Computed values

Crystal; Symmetry; Case; Functional; Remark; Result
bare NiAl(110) slab; -; "reaction Hf(NMe2)4 → C8H23HfN4* + H* (by C-H scission; Hf(NMe2)4 = tetrakis(dimethylamido)hafnium) at a full inhibitor layer of aniline (bound by aniline → C6H6N* + ½ H2; 4.3 per nm²), less one molecule per cell,, 0.92 nm² cell, gas at 10 Pa"; transition-state theory on optB88-vdW//r²SCAN+rVV10; "not checked against measurements; with estimated vibrations"; log10 of the reaction probability per surface collision at 250 °C -14.5
diamond cubic Si; Fd-3m; interstitial vanadium (V, which isn't a vacancy); r²SCAN with HSE06 band edges; "a lower state may be missing; such peaks were too low in GaN"; vertical emission energy for radiative electron capture by the +2 state 0.68 eV
bixbyite indium oxide; Ia-3; N_O-V_In pair, charge +4, C1 symmetry, local vibrational mode: the 3rd highest of 6 found about its light atoms, mainly a stretch of O-N; HSE06 at r²SCAN's lattice; "its lab check passed, but had no case like this; further local modes may be missing"; mode frequency (harmonic) 1109 cm⁻¹
reaction WCp2* + H* → W(Cp)* + CpH* on W(110); -; -; r²SCAN+rVV10//rev-vdW-DF2; this method puts whole depositions too far uphill; ΔE of reaction with adsorbates at infinite separation 0.78 eV
VAl3 (vanadium trialuminide); I4/mmm; (102) face, axes: 3.8 × 3.8 × 8.3 Å; optB88-vdW//rev-vdW-DF2; not checked against measurements; work function Φ 4.27 eV
gaseous InMe2(OMe); -; name: methoxodimethylindium; ωB97M-V without VV10//ωB97X-D3(BJ); not checked against measurements; mean static electronic polarizability volume α′ 12.0 Å³
a 4-atom Pt cluster on bare ZrN(100); -; lowest form found, unreacted with the surface; r²SCAN+rVV10; this method missed its lab check; "energy gain per atom on clustering of isolated adatoms (positive if clustering is favorable) 0.40 eV; energy per atom above the bulk-metal reference 0.41 eV; cluster binding energy per atom with respect to atoms in vacuum (> 0 if bound) 5.70 eV; fragmentation energy, N → 2 + 2 atoms, both fragments adsorbed 1.10 eV"
Ta(N(CH3)2)4* on Si-terminated TaSi2(10-12); -; -; optB88-vdW//rev-vdW-DF2; the same calculation in rev-vdW-DF2 missed its lab check; reaction energy to form it from solid tantalum and gaseous CH4, NH3 and H2 4.45 eV
amorphous Si3N4 with 4.3×10¹⁴ cm⁻² NH2 and 4.3×10¹⁴ cm⁻² NH; -; "tricarbonyl(trimethylenemethane)ruthenium adsorbed on a full inhibitor layer of trichloro(propyl)silane (bound by Si(nPr)Cl3 + H* → SiC3H7Cl2* + HCl; 2.6 per nm²), less one molecule per cell,, 1.16 nm² cell, gas at 10 Pa"; transition-state theory on HSE06-D3(BJ)//r²SCAN+rVV10; "not checked against measurements; one patch of a glass that a learned potential made; the slab has a lower form; with estimated vibrations"; log10 of the equilibrium fractional coverage by the intact molecule at 250 °C, ignoring reactions -9.3
CoSi2 (cobalt disilicide); Fm-3m; unsupported 3.07-nm-thick nanosheet with (111) faces, made, 30 atomic layers, both faces Si-terminated and cut 0.77 Å above the next Co layer, with 8.2 H atoms/nm² adsorbed in an ordered layer on the top face; PBEsol on rescaled r²SCAN geometries; -; DOS at EF per conductor atom 0.373 states/(eV atom)
Ir_2 on O-terminated TiN(111), O filling every site of the next N layer; -; unreacted with the surface; PBEsol; "the same calculation in r2SCAN+rVV10 missed its lab check; rests on an intact structure that is metastable against reacting with the surface; an idealized termination"; energy of the heaped or upright form less the flat-lying form 0.58 eV
thermal ALD recipe for Mo on Mo(110) that doses Mo((CH3)3CN)2Cl2 before N2H4; -; doses: 10 Pa for 2 s then 100 Pa for 10 s, with 5 s purges; a mean-field microkinetic model on r²SCAN+rVV10//rev-vdW-DF2 (worse than guessing on published processes); "this model missed its lab check; the model has no sink for the precursor's carbon, so any that stays limits growth; no growth of Mo, with solid C favoured; that may be false, as this functional puts deposition too far uphill"; "net areal density of Mo atoms added per cycle at 100 °C 0.00 atoms/nm²; net areal density of Mo atoms added per cycle at 200 °C 0.00 atoms/nm²; net areal density of Mo atoms added per cycle at 300 °C 0.00 atoms/nm²"
LuAgPb; P-62m; r2SCAN structure; LAK + Boltzmann transport with a constant mean free path; "the same calculation in r2SCAN missed its lab check; so anisotropic that a polycrystal's value can lie far from the mean"; "ordinary Hall effect (OHE) coefficient in a weak a-axis magnetic field at 295 K (negative for electrons) -34.3 ×10⁻¹⁰ m³/C; low-field ordinary Hall coefficient RH at 295 K for B ∥ c 84.9 ×10⁻¹⁰ m³/C; direction-averaged ordinary low-field Hall coefficient RH at 295 K (negative for electrons) 5.41 ×10⁻¹⁰ m³/C"
PF3 adsorbed on P-precovered Ir(111) with 5.0 P atoms per nm²; -; 1.61 nm² cell; optB88-vdW//rev-vdW-DF2; "the same calculation in rev-vdW-DF2 missed its lab check on clean surfaces; the surface itself rearranges; the layer rearranges into a higher form than its reference, and a lower one may exist"; chemisorption or physisorption energy (negative if bound) -1.40 eV
GaN (gallium nitride); P6_3mc; wurtzite structure, under a constant hydrostatic pressure of 4 GPa, in tension along [0001], other stresses relaxed, stress and strain counted from the hydrostatic state; r2SCAN; -; "transverse strain along [2-1-10] at 1% tensile strain -0.2 %; transverse strain along [2-1-10] at 2.5% tensile strain -0.5 %; transverse strain along [2-1-10] at 5% tensile strain -0.9 %; transverse strain along [2-1-10] at 7.5% tensile strain -1.2 %; transverse strain along [2-1-10] at 10% tensile strain -1.4 %; transverse strain along [2-1-10] at 12.5% tensile strain -1.5 %"
(111) face of bare silver; -; ordered monolayer of the thiol C12H26S (R-SH → RS* + ½ H2, R = dodecyl), 5.56 molecules per nm², 2 per cell; rev-vdW-DF2; not checked against measurements; work function Φ of the uncoated substrate 4.77 eV